Simulation summary

Rb2Pt3S4 (space group Fmmm), Bi substituting for S, 1 in 16 / vdW-DF2 (remark: doubtful: it includes the strain energy of another functional's geometry) / energy of substitution: 2.12 eV
Ag2GeS3 (space group Cmc21), Bi-on-Ge substitution, 1 out of 6 / optB88-vdW (remark: doubtful: it includes the strain energy of another functional's geometry) / energy of substitution: 0.86 eV
Ta3Mo2 (space group I4/mmm), Pb-on-Mo substitution, 1 out of 10 / GGA-PBEsol / energy of substitution: 1.84 eV
Hf2MnIr (space group Fm-3m), Cu substituting for Ir, 1 in 8 / GGA-PBEsol / energy of substitution: 1.94 eV
TiCrC2 (space group P63/mmc), Si-on-C substitution, 1 out of 16 / HSE (remark: doubtful: it includes the strain energy of another functional's geometry) / energy of substitution: 2.93 eV
ZrPd6Ga (space group P4/mmm), In substituting for Pd (next to 2 Ga, 8 Pd and 2 Zr), 1 in 24 / GGA-PBEsol (remark: doubtful) / energy of substitution: -0.04 eV
Cd5Zn5S8Te2 (space group P1), Tl-on-Cd substitution (site 5 of 5), 1 out of 10 / DFT-LDA (remark: doubtful: it includes the strain energy of another functional's geometry) / energy of substitution: 1.44 eV
MnRh2S4 (space group I41/amd), Pd substituting for Rh, 1 in 8 / GGA-PBEsol / energy of substitution: 0.83 eV